First-principles data

Q: What does PBEsol with a finer k-mesh on r²SCAN+rVV10 geometries give for a polar Pca2_1 Hf₀.₅Zr₀.₅O₂(001) slab between the O faces of two IrO₂(100) electrodes shorted together (8 cation planes thick, ordered alloy, rutile IrO2 strained to fit the film, abrupt single-domain model, polarization counted from cubic fluorite, with 1 O added for each outermost cation at its top interface, at the bottom electrode) (remark: the same calculation in r2SCAN+rVV10 missed its lab check; carriers spilled into the film in r2SCAN+rVV10, so barriers and fields reflect a pinned band edge, not the interface; includes any change in the interface's bonding)?
A: The change in the electron barrier on polarization switching (pointing away from the electrode minus toward it) is 1.72 eV.

Q: What does DFT (PBEsol) give for the band of the rock of CH3 bonded to O (2 modes per cell) at the reacting site before the step OMe* → H2C=O* + H* (earlier: OMe is adsorbed alone) on Mo(110) (clean) (1.1 nm² per periodic cell) (remark: such values missed their lab check in r2SCAN+rVV10)?
A: The harmonic wavenumber (intensity-weighted mean) is 1113 cm-1.

Q: What does r2SCAN meta-GGA give for WC [P6̄m2] (structure type WC, equal biaxial tensile strain parallel to (0001), stress-free along the normal) (remark: past the first instability in r2SCAN)?
A: The strain normal to the plane (at 16% biaxial strain) is -4.2 %, the strain normal to the plane (at 18% biaxial strain) is -4.8 %, the strain normal to the plane (at 20% biaxial strain) is -5.5 % and the strain normal to the plane (at 22% biaxial strain) is -7.0 %.

Task: estimate the RPBE//rev-vdW-DF2 result for the reaction Ru(chd)(CO)3* → Ru(cyclo[CH2CHCHCHCHCH])(CO)3* + H* on Ru(10-15) precovered with 5.9 NH per nm² (1.69 nm² cell, chd: 1,3-cyclohexadiene) (remark: the layer rearranges into a higher form than its reference, and a lower one may exist; the search may have missed a lower arrangement of the layer; DFT didn't follow the whole path).
Answer: energy of the transition state relative to the gas-phase reactant 1.21 eV